Zr12HfMg3 (#123) was studied in r²SCAN, where its width of the hyperbolic frequency range equals 0.00 eV and its average interband dielectric loss factor ε″ over the 800–2500 nm band equals 57.

Within r²SCAN shifted to the HSE06 gap, KNaLi2S2O8 (#19) is found to have a static refractive index n(0) of 1.52, an optical permittivity ε_opt of 2.30, a n at 589 nm of 1.53, a long-wavelength refractive-index anisotropy of 0.004, a birefringence Δn at 589 nm of 0.004 and an Abbe value of 87.

SnZn4Ag5 (#123) was studied in r²SCAN, where its width of the hyperbolic frequency range equals 0.00 eV and its average interband dielectric loss factor ε″ over the 800–2500 nm band equals 49.

Within r²SCAN, SnPd4Mn3 (#139) is found to have a volume of 15.6 Å³ per atom.